Computed values

1. 4H-SiC (P63mc), starting from the P63mc structure: non-SCC DFTB (tight binding) energy relative to the P3m1 structure 1.25 meV/atom